| compound | space group | system | theory | result |
|---|---|---|---|---|
| PdAu | I41/amd | (112) face, slab: large | DFT (r2SCAN) | hydrogen adsorption energy calculated with the r²SCAN functional -0.51 eV; OOH adsorption energy (r2SCAN) 3.865 eV; r2SCAN adsorption energy of H relative to that of OOH -4.38 eV |
| TaN | P-62m | (10-11) surface | DFT (r2SCAN) | hydrogen adsorption energy calculated with the r²SCAN functional -1.02 eV |
| Hf3AlC2 MAX phase | P63/mmc | (0001) surface | DFT (r2SCAN) | hydrogen adsorption energy calculated with the r²SCAN functional -1.57 eV |
| LaNi2Rh3 | P6/mmm | - | DFT (r2SCAN) | hydrogen adsorption energy calculated with the r²SCAN functional -0.81 eV; CO adsorption energy (r2SCAN) -2.726 eV; r2SCAN adsorption energy of H relative to that of CO 1.91 eV |
| MnCo3Ge2 | P-3m1 | (0001) surface | DFT (r2SCAN) | hydrogen adsorption energy calculated with the r²SCAN functional -0.06 eV; nitrogen adsorption energy calculated with the r²SCAN functional 0.10 eV; E_ads(H) − E_ads(N) (r2SCAN) -0.16 eV |
| Fe5Ni6Ge | Immm | (123) face | DFT (r2SCAN) | hydrogen adsorption energy calculated with the r²SCAN functional -0.68 eV; CH3 adsorption energy (r2SCAN) 0.23 eV; r2SCAN adsorption energy of H relative to that of CH3 -0.91 eV |
| ZrAu3 | Pmmn | (021) face | DFT (r2SCAN) | hydrogen adsorption energy calculated with the r²SCAN functional -0.27 eV; chlorine adsorption energy calculated with the r²SCAN functional -2.13 eV; E_ads(H) − E_ads(Cl) (r2SCAN) 1.86 eV |
| Gd2Pd2In | P4/mbm | (201) face | DFT (r2SCAN) | hydrogen adsorption energy calculated with the r²SCAN functional -0.52 eV; CO adsorption energy (r2SCAN) -1.243 eV; r2SCAN adsorption energy of H relative to that of CO 0.72 eV |
| theta-CuGa2 | P4/mmm | (001) surface, slab: large | DFT (r2SCAN) | hydrogen adsorption energy calculated with the r²SCAN functional -0.10 eV |
| Nb3S4 | P63/m | (10-10) face | DFT (r2SCAN) | hydrogen adsorption energy calculated with the r²SCAN functional -1.06 eV |
| Ta2B | I4/mcm | (001) face | DFT (r2SCAN) | hydrogen adsorption energy calculated with the r²SCAN functional -1.19 eV; OH adsorption energy (r2SCAN) -2.279 eV; r2SCAN adsorption energy of H relative to that of OH 1.09 eV |
| Zr6C5 | C2/m | - | DFT (r2SCAN) | hydrogen adsorption energy calculated with the r²SCAN functional -1.16 eV |
| Hf4N3 | C2/m | (31-1) face, slab: large | DFT (r2SCAN) | hydrogen adsorption energy calculated with the r²SCAN functional -0.60 eV |
| YThPd2 | Pmc21 | (102) face, slab: large | DFT (r2SCAN) | hydrogen adsorption energy calculated with the r²SCAN functional -0.604 eV; CO adsorption energy (r2SCAN) -2.18 eV; r2SCAN adsorption energy of H relative to that of CO 1.57 eV |
| Ti6TaRe2 | C2/m | (001) face | DFT (r2SCAN) | hydrogen adsorption energy calculated with the r²SCAN functional -1.33 eV |
| Ti2GeC MAX phase | - | (10-10) face, slab: large | DFT (r2SCAN) | hydrogen adsorption energy calculated with the r²SCAN functional 0.07 eV; OH adsorption energy (r2SCAN) -1.119 eV; r2SCAN adsorption energy of H relative to that of OH 1.19 eV |
| AgAu8 | I4/mmm | (301) face | DFT (r2SCAN) | hydrogen adsorption energy calculated with the r²SCAN functional 0.01 eV; OOH adsorption energy (r2SCAN) 4.242 eV; r2SCAN adsorption energy of H relative to that of OOH -4.23 eV |
| AcPt3 | P63/mmc | (0001) face | DFT (r2SCAN) | hydrogen adsorption energy calculated with the r²SCAN functional -1.17 eV; sulfur adsorption energy calculated with the r²SCAN functional -2.209 eV; E_ads(H) − E_ads(S) (r2SCAN) 1.04 eV |
| TiCrC2 | P63/mmc | (10-10) face | DFT (r2SCAN) | hydrogen adsorption energy calculated with the r²SCAN functional -0.15 eV; nitrogen adsorption energy calculated with the r²SCAN functional -0.29 eV; E_ads(H) − E_ads(N) (r2SCAN) 0.139 eV |
| Ba3Co10O17 | R-3m | (0001) face | DFT (r2SCAN) | hydrogen adsorption energy calculated with the r²SCAN functional -0.926 eV |
| Hf2CS MAX phase | P63/mmc | (0001) surface | DFT (r2SCAN) | hydrogen adsorption energy calculated with the r²SCAN functional -1.395 eV |
| AcPtAl | P213 | (110) face | DFT (r2SCAN) | hydrogen adsorption energy calculated with the r²SCAN functional -0.704 eV; CO adsorption energy (r2SCAN) -1.55 eV; r2SCAN adsorption energy of H relative to that of CO 0.84 eV |
| MnAu8 | I4/mmm | (110) surface | DFT (r2SCAN) | hydrogen adsorption energy calculated with the r²SCAN functional 0.11 eV; nitrogen adsorption energy calculated with the r²SCAN functional 2.38 eV; E_ads(H) − E_ads(N) (r2SCAN) -2.269 eV |
| MnNi6Al | P4/mmm | (112) face | DFT (r2SCAN) | hydrogen adsorption energy calculated with the r²SCAN functional -0.78 eV; CO adsorption energy (r2SCAN) -2.126 eV; r2SCAN adsorption energy of H relative to that of CO 1.34 eV |
| TbMn2Si2 | I4/mmm | (001) face | DFT (r2SCAN) | hydrogen adsorption energy calculated with the r²SCAN functional -0.54 eV; nitrogen adsorption energy calculated with the r²SCAN functional -1.64 eV; E_ads(H) − E_ads(N) (r2SCAN) 1.10 eV |
| MnPd4 | I4/m | (121) face | DFT (r2SCAN) | hydrogen adsorption energy calculated with the r²SCAN functional -0.59 eV; oxygen adsorption energy calculated with the r²SCAN functional 0.77 eV; E_ads(H) − E_ads(O) (r2SCAN) -1.36 eV |
| Ti4MoCo | P3m1 | (11-20) surface, slab: large | DFT (r2SCAN) | hydrogen adsorption energy calculated with the r²SCAN functional -1.13 eV; nitrogen adsorption energy calculated with the r²SCAN functional -3.07 eV; E_ads(H) − E_ads(N) (r2SCAN) 1.94 eV |
| NiCd | Fd-3m | (111) face | DFT (r2SCAN) | hydrogen adsorption energy calculated with the r²SCAN functional -0.38 eV; sulfur adsorption energy calculated with the r²SCAN functional -1.466 eV; E_ads(H) − E_ads(S) (r2SCAN) 1.09 eV |
| WAs2 | C2/m | (20-1) face | DFT (r2SCAN) | hydrogen adsorption energy calculated with the r²SCAN functional -0.18 eV; nitrogen adsorption energy calculated with the r²SCAN functional 0.30 eV; E_ads(H) − E_ads(N) (r2SCAN) -0.479 eV |
| Ba3CuZn3 | C2/m | (20-1) face | DFT (r2SCAN) | hydrogen adsorption energy calculated with the r²SCAN functional -0.53 eV |
| Zr3BiN | Pm-3m | (100) face, slab: large | DFT (r2SCAN) | hydrogen adsorption energy calculated with the r²SCAN functional -0.56 eV; sulfur adsorption energy calculated with the r²SCAN functional -3.87 eV; E_ads(H) − E_ads(S) (r2SCAN) 3.30 eV |
| ScCo2GeC | Cmcm | (112) surface | DFT (r2SCAN) | hydrogen adsorption energy calculated with the r²SCAN functional -1.021 eV; CO adsorption energy (r2SCAN) -2.56 eV; r2SCAN adsorption energy of H relative to that of CO 1.54 eV |